Computed values

PET-OMat-S (machine-learned potential) gives the Ta-Os-Ru compound Ta₁₂OsRu₃ in I4/mmm an energy of formation of -0.27 eV/atom.
MS-B86bl gives Au₂SnSb (gold tin antimonide) in R3m (remark: doubtful: it includes the strain energy of another functional's geometry) an energy of formation of -0.11 eV/atom.
GGA-PBEsol predicts that Sc2Te3 in C2/m has an energy of formation of -1.23 eV/atom.
GGA-PBEsol gives Na4H8InBO8Cl2 in P-4m2 an energy of formation of -1.53 eV/atom.
GGA-PBEsol gives the Ti-Cr compound Ti₂Cr in I4/mmm an energy of formation of 0.05 eV/atom.
r²SCAN gives Lu₄As₂SbBi in P2/m an energy of formation of -1.36 eV/atom.
HSE gives the Sr-La-Rh compound Sr₂LaRh in R3m (remark: doubtful: it includes the strain energy of another functional's geometry) an energy of formation of -0.37 eV/atom.
MS1 gives a sheet of HfTa2SnSe8 in P2/m (1 layer) (remark: doubtful: it includes the strain energy of another functional's geometry) an energy of formation of -0.77 eV/atom.